Simulation summary

formula & space group & system & functional & result \\
\hline
In3O4 & Fd-3m & (311) surface & r²SCAN & surface energy 0.58 J/m2 \\
Sc2CdS4 & Fd-3m & gap: HSE06, wavelength: 589, thickness: 500 & an independent-particle absorption spectrum (r²SCAN, shifted to HSE06's gap) & computed height of the onset of absorption above the band gap 0.19 eV; refractive index at 589 nm 2.69; birefringence at 589 nm 0.000 \\
ZnPtO3 & R-3 & - & AMSET without the carriers' screening of phonons (r²SCAN's bands fitted to HSE06's, with spin-orbit coupling) & share of polar phonons in the pure crystal's scattering of electrons at 600 K 90 %; ratio of the best axis's peak power factor with electrons at 600 K by AMSET to the worst axis's at that doping 1.3; peak power factor with electrons at 600 K by AMSET along the best axis 11.2 μW/(cm K²); conductivity with 10¹⁹ electrons per cm³ at 600 K by AMSET 6 S/cm; mobility with 10¹⁹ electrons per cm³ at 600 K by AMSET 4 cm²/(V s) \\
Mg2Cu3Be & P63/mmc & - & r²SCAN & volume 13.3 Å³/atom \\
BeSiBiP & Cc & - & r²SCAN & density 5.41 g/cm³; energy above competing phases 205 meV/atom; cohesive energy 3.55 eV/atom \\
CsCaInO3 & Cmcm & - & r²SCAN & volume 20.3 Å³/atom \\
Ca6SnO8 & Fm-3m & - & an independent-particle absorption spectrum (r²SCAN, shifted to HSE06's gap) & computed height of the onset of absorption above the band gap 0.04 eV; birefringence at 589 nm 0.000; refractive index at 589 nm 1.82 \\
MgBa2S3 & Pnma & - & evGW0 & computed band gap 4.21 eV \\